Simulation summary

Q: What does r2SCAN meta-GGA give for CdFeF4 in I4/mcm, no. 140?
A: The largest spin moment on one atom is 3.710 μB.

Q: What does DFT (PBEsol) give for CdCoO2 in P-4m2 (+0.5% uniaxial strain along [110])?
A: The largest spin moment on one atom is 2.304 μB, the energy relative to the unstrained cell is 0.015 meV/atom and the uniaxial stress, positive in tension is 0.144 GPa.